Simulation summary

With HSE06 on r2SCAN geometries, we obtain for a Ga atom (bonded to 6 O; 2.85 Å from the defect) at interstitial H (charge -1; as H on metal; nearest metals Ga at 1.6 Å, Ga at 1.8 Å, Ga at 2.8 Å, Ga at 2.8 Å and Ga at 3.0 Å) in non-crystalline Ga2O3 (remark: such values missed their lab check; a learned potential made the glass; usually not the lowest form at this charge; includes a lasting rearrangement of the glass) a ⁷¹Ga quadrupole coupling C_Q (eQV_zz/h) of 14.4 MHz.

Calculations on a Ga atom (bonded to 4 O; 2.62 Å from the defect) at interstitial H (charge -1; as a hydroxyl; nearest metals Ga at 2.5 Å, Ga at 2.5 Å, Ga at 2.6 Å, Ga at 3.0 Å and Ga at 3.1 Å) in amorphous gallium zinc oxide with an atomic Ga:Zn ratio of 2:1 with r²SCAN (remark: such values missed their lab check; a learned potential made the glass; metals trap two of the electrons; includes a lasting rearrangement of the glass) yield a ⁷¹Ga quadrupole coupling C_Q (eQV_zz/h) of 13.3 MHz and a η_Q of 0.74.

Calculations on a Ga atom (bonded to 4 O; 3.67 Å from the defect) at an O vacancy (charge 0; the missing O was bonded to 1 In and 2 Ga; nearest metals In at 1.4 Å, Ga at 1.5 Å, Ga at 2.5 Å, In at 3.4 Å and Ga at 3.6 Å) in amorphous indium gallium oxide with an atomic In:Ga ratio of 1:5 with HSE06 on r2SCAN geometries (remark: such values missed their lab check; a learned potential made the glass) yield a ⁷¹Ga quadrupole coupling C_Q (eQV_zz/h) of -18.3 MHz.

Calculations on a Ga atom (bonded to 4 O; 3.14 Å from the defect) at an O vacancy holding two H (charge 0; as two H on metals; the missing O was bonded to 1 In and 2 Ga; nearest metals Ga at 1.8 Å, In at 2.2 Å, Ga at 2.4 Å, Ga at 3.4 Å and Ga at 3.8 Å) in amorphous 2:3:1 indium-gallium-zinc oxide with r²SCAN (remark: such values missed their lab check; a learned potential made the glass) yield a ⁷¹Ga quadrupole coupling C_Q (eQV_zz/h) of 9.0 MHz and a η_Q of 0.24.

Calculations on a Ga atom (bonded to 4 O; 3.72 Å from the defect) at an O vacancy holding one H (charge -1; as H on metal; the missing O was bonded to 2 In and 2 Ga; nearest metals In at 1.8 Å, Ga at 2.0 Å, In at 2.1 Å, Ga at 2.5 Å and Ga at 3.7 Å) in amorphous indium gallium oxide with an atomic In:Ga ratio of 1:2 with HSE06 on r2SCAN geometries (remark: such values missed their lab check; a learned potential made the glass; metals trap two of the electrons, and in HSE06 such forms are almost never as stable as charge +1) yield a ⁷¹Ga quadrupole coupling C_Q (eQV_zz/h) of -17.6 MHz.

Calculations on a Ga atom (bonded to 5 O; to 6 O without the defect; 3.87 Å from the defect) at an O vacancy holding two H (charge +2; as one H on metal and a hydroxyl; the missing O was bonded to 3 Ga; nearest metals Ga at 1.8 Å, Ga at 1.8 Å, Ga at 2.5 Å, Ga at 3.3 Å and Ga at 3.4 Å) in amorphous gallium zinc oxide with an atomic Ga:Zn ratio of 5:1 with HSE06 on r2SCAN geometries (remark: such values missed their lab check; a learned potential made the glass) yield a ⁷¹Ga quadrupole coupling C_Q (eQV_zz/h) of 26.3 MHz.

Calculations on a Ga atom (bonded to 4 O; 3.86 Å from the defect) at an O vacancy (charge +2; the missing O was bonded to 1 Ga and 2 Zn; nearest metals Zn at 1.9 Å, Ga at 2.4 Å, Zn at 2.4 Å, Ga at 2.7 Å and Zn at 2.8 Å) in amorphous gallium zinc oxide with an atomic Ga:Zn ratio of 1:1 with LAK on r2SCAN geometries (remark: such values missed their lab check; a learned potential made the glass) yield a ⁷¹Ga quadrupole coupling C_Q (eQV_zz/h) of 21.0 MHz.

With r²SCAN, we obtain for a Ga atom (bonded to 5 O; 3.48 Å from the defect) at an O vacancy holding one H (charge +1; as H on metal; the missing O was bonded to 3 Ga and 1 Zn; nearest metals Ga at 1.8 Å, Ga at 2.0 Å, Ga at 2.4 Å, Zn at 2.6 Å and Ga at 3.6 Å) in amorphous 1:4:1 indium-gallium-zinc oxide (remark: such values missed their lab check; a learned potential made the glass) a ⁷¹Ga quadrupole coupling C_Q (eQV_zz/h) of 15.3 MHz and a η_Q of 0.87.